{"formula": "fluorite-type strontium chloride", "case": "biaxially strained by -2.4% in the (111) plane", "xc": "r2SCAN", "lattice constant a [Å]": 6.959, "density [g/cm³]": 3.131, "mean distance to the nearest neighbour [Å]": 2.987, "shortest distance from Cl to its first shell of neighbours [Å]": 2.987, "longest distance from Cl to its first shell of neighbours [Å]": 3.091, "strain normal to the (111) plane [%]": 3.203, "lab value": "unstrained SrCl2 (CaF2 type, Fm-3m): a = 6.99 Å; unstrained SrCl2 (fluorite, Fm-3m): density = 3.052 g/cm³ (300 K, X-ray)"}